monoclinic NiTa$_{5}$ in C2/m, #12
functional: r2SCAN
density of states within about 0.2 eV of the Fermi energy: 0.835 states/eV per atom
energy per atom referenced to the P4/mmm structure: -1.96 meV per atom

W2RuPt2Si4 in P3m1
functional: OFR2
density of states within about 0.2 eV of the Fermi energy: 0.406 states/eV per atom

tetragonal NbNiRu$_{2}$ in P4/mmm, #123, (100) biaxial strain, ε = -3.6%
functional: r2SCAN
density of states within about 0.2 eV of the Fermi energy: 0.786 states/eV per atom
⟨v$_{F}$⟩: 4.464 10⁵ m/s
E$_{strained}$ − E$_{unstrained}$: 52.61 meV per atom
average in-plane stress (σ$_{xx}$ + σ$_{yy}$)/2 (tensile > 0): -17.65 GPa

tetragonal BaCdGa$_{2}$Pt in I$\bar{4}$m2, #119
functional: LDA (VWN)
density of states within about 0.2 eV of the Fermi energy: 0.654 states/eV per atom

tetragonal ordered In$_{0.75}$Ga$_{0.25}$As in I4/mmm, #139, at 0.5 gigapascals
functional: LDA
density of states within about 0.2 eV of the Fermi energy: 0.554 states/eV per atom

rhombohedral Cl$_{6}$Cu$_{2}$Mo in R$\bar{3}$, #148, (0001) biaxial strain, ε = +1.5%
functional: LDA
density of states within about 0.2 eV of the Fermi energy: 0.492 states/eV per atom
spin polarization around the Fermi energy: 99.99 %
largest single-site spin moment (m$_{max}$): 1.643 Bohr magnetons

hexagonal GaIn$_{2}$Mg$_{3}$Sr$_{3}$ in P$\bar{6}$2m, #189, same cell size and shape as Ca$_{3}$Mg$_{3}$In$_{2}$Ga
functional: HSE06
remark: doubtful
density of states within about 0.2 eV of the Fermi energy: 0.506 states/eV per atom

orthorhombic Al$_{4}$CoCu$_{3}$ in Cmmm, #65
functional: PBEsol
density of states within about 0.2 eV of the Fermi energy: 0.283 states/eV per atom

tetragonal Au$_{4}$MoNi$_{3}$ in I4/mmm, #139, at 6 gigapascals
functional: PBEsol
density of states within about 0.2 eV of the Fermi energy: 1.316 states/eV per atom
spin polarization around the Fermi energy: -9.15 %
largest single-site spin moment (m$_{max}$): 0.135 Bohr magnetons

tetragonal N$_{2}$NbTa$_{3}$Zr$_{2}$ in P4mm, #99, (001) biaxial strain, ε = +1.6%
functional: PBEsol
density of states within about 0.2 eV of the Fermi energy: 0.605 states/eV per atom
E$_{strained}$ − E$_{unstrained}$: 7.602 meV per atom
average in-plane stress (σ$_{xx}$ + σ$_{yy}$)/2 (tensile > 0): 4.984 GPa

Ti3NbCN2 in Imm2, on the lattice of Hf3NbCN2
functional: PBEsol
density of states within about 0.2 eV of the Fermi energy: 0.637 states/eV per atom

orthorhombic GaMg$_{3}$Sn$_{4}$ in Pmmm, #47
functional: SCAN
density of states within about 0.2 eV of the Fermi energy: 0.413 states/eV per atom